First-principles data

- rhombohedral MgSrSe2 [R-3m], under -1.5% of biaxial strain in the (0001) plane ({111} on the underlying cubic axes): GGA-PBE calculated width of the largest electronic gap close to EF 2.502 eV, calculated E_LUMO − E_HOMO 2.502 eV
- Hf2ZrNb2S10 [P1], neutral S vacancy (site 4 of 10), 30-atom cell, from the pure elements: PBE+D3(BJ) energy of formation 2.79 eV
- beta-Ge3N4 [P63/m], (0001) surface, 7.7 Å film: GLLB-SC calculated band gap Eg 2.20 eV
- HfSSe, sheet: r²SCAN (remark: doubtful) E_vac − E_VBM 6.12 eV
- Ti4AlCN2 [P3m1]: GGA-PBEsol enthalpy of formation -1.39 eV atom⁻¹
- SnPtSe4 [P2/m], sheet, 1 layer: r²SCAN+rVV10 energy of cleavage 0.32 J/m²
- Zn2SeTe [P3m1]: Stillinger-Weber (force field) cell volume per atom 25.6 Å³/atom
- GeSiO4 [P-421m]: r²SCAN calculated band gap Eg 3.42 eV